| Formula | Space group | Case | Functional | Result |
|---|---|---|---|---|
| monoclinic CaMg3Ge8O20 | Pm, No. 6 | - | r2SCAN | V/N 10.3 Å³ per atom |
| ZrTiSe2Te2 | P3m1 | at 1.5 GPa | r2SCAN+D3(BJ) | V/N 25.3 Å³ per atom |
| cubic Pt-Cu compound Pt2Cu | Fd-3m, No. 227 | - | SCAN+rVV10 | ΔEf 0.15 eV per atom |
| monoclinic lead tin sulfide PbSn4S5 | C2/m, No. 12 | - | r2SCAN | ΔEf -0.45 eV per atom |